First-principles data

Compound & System & Theory & Remark & Back-bond strength as mean ICOHP before modification, Ge–Ge bonds that stay intact at surface Ge bonding to 1 added Br [eV] & Mean ICOHP of remaining germanium–germanium back bonds after the modification at surface Ge attached to 1 added Br [eV] \\
\hline
Ge(110), with one H on each top Ge atom, after replacing 4.4 H per nm² by Br & 1.36 nm² cell & r2SCAN+rVV10 & from a provisional projection & -5.32 & -5.36 \\